DFT results

Formula; Space group; System; Functional; Remark; Result
S₄TaW; No. 187; sulfur-site phosphorus (P_S) (next to 3 Ta), 6.25% P doping, +1% biaxial strain in the (0001) plane; PBE+D3(BJ); doubtful: the average over energy may be far from the value at the Fermi level itself, and can even change the other way; density of states within about 0.4 eV of the Fermi level 0.351 states/eV per atom
KO₃RbSn₂; No. 166; neutral tin vacancy defect (Vac_Sn), 28-atom supercell, referenced to the pure elements; PET-OMat-S (machine-learned potential); -; formation energy 3.57 eV
Cl₂KNa; No. 123; chlorine-site selenium (Se_Cl) (next to 2 K and 4 Na), 1 in every 16 substituted; HSE06@PBE; -; "calculated widest gap near the Fermi level 2.973 eV; calculated gap between filled and empty levels 1.690 eV; net spin moment of the cell 1 μB; largest spin moment on one atom 0.363 μB"
GaIn₅Se₆; -; ultrathin sheet; r²SCAN; doubtful; ionization energy 6.10 eV
NbS₄W; No. 8; -; PBE+D3(BJ); -; mean spacing of the layers 5.883 Å
(010)-oriented CrP₂V surface; No. 44; 9.4 Å thin film; LDA (VWN); doubtful: it includes the strain energy of another functional's geometry; surface energy 3.05 J/m²
(100)-oriented Co₂NiSi₆ surface; No. 139; 3.8 Å thin film; DFT-LDA; -; density of states within about 0.2 eV of the Fermi level 0.534 states/eV per atom
RhCoCuNi; Pmm2; -; GGA-PBEsol; doubtful: it includes the strain energy of another functional's geometry; energy of mixing from RhCo2Ni and RhCu2Ni in the Pmm2 structure 75.69 meV/atom
(110)-oriented D03 LaMg₃ surface; -; 10.5 Å thin film; GGA-PBE; doubtful: it includes the strain energy of another functional's geometry; surface energy 0.82 J/m²
Bi₂S₆SbY; No. 8; ultrathin sheet, 2-layer slab; vdW-DF-C09; doubtful; electron affinity 4.86 eV
ZrTi3Si4; Pm; neutral Zr vacancy, 32-atom cell; GGA-PBE; -; density of states within about 0.4 eV of the Fermi level 0.502 states/eV per atom
AgAu₃Cs₄O₄; No. 42; -; PBE+D3(BJ); -; electron effective mass 0.39 electron masses